DFT results

Task: estimate the DFT (r2SCAN) result for cleavage through a sheet of interstitial O in the (10-10) plane of TaN [P-6m2] (WC-type structure, 2.95 O per nm² or 1 per 4 primitive cells of the plane, neutral cell, cut between atomic planes 1.70 Å apart, with N outermost on one side and Ta on the other) (remark: not checked against measurements; r2SCAN probably overstates the clean faces' magnetism; the clean faces are a reconstruction, which may need heat to form).
Answer: segregation energy per O atom from the bulk to the relaxed fracture surface (negative for an embrittler) -2.23 eV, relative change in relaxed W_sep vs. the pure crystal -25.3 % and relaxed work of separation W_sep (both surfaces combined) 3.12 J/m2